When a nearest-neighbor H<sub>i</sub>–V<sub>Zn</sub> pair in zincite (OZn) (charge +1, spin 1, about Cs symmetry, nucleus: Zn with 4 O at 1.94 to 2.01 Å, 2.01 Å from the atom with the most spin, mean of 2 alike, the lower in isotropic coupling's size of 2 such) is calculated with DD-PBE0 on HSE06 geometries, the ⁶⁷Zn electric quadrupole coupling e²qQ/h is 17.3 MHz and the net unpaired spin inside the atomic Voronoi polyhedron is 0.006 electrons.
When interstitial N in InGaZnO4 (space group P2/m) (Ga and Zn ordered in rows, charge +2, spin 1/2, about Cs symmetry, nucleus: Zn with 3 O at 1.94 to 1.96 Å, 2.99 Å from the atom with the most spin, mean of 2 alike) is calculated with r²SCAN on HSE06 geometries, the ⁶⁷Zn electric quadrupole coupling e²qQ/h is 36.1 MHz and the net unpaired spin inside the atomic Voronoi polyhedron is 0.005 electrons.